* C-type Y$_{2}$O$_{3}$, Al$_{Y}$-N$_{O}$ associate, charge state 0, C1 symmetry: PBEsol at r²SCAN's lattice average distance between the defect Al atom and 3 neighboring O atoms 1.881 Å, length of the defect's N-Al bond 1.948 Å